| Formula | Symmetry | System | Functional | d_NN(O–Ga) at q = 0 [Å] |
|---|---|---|---|---|
| zinc-blende GaSb | F-43m | interstitial O | HSE | 1.82 |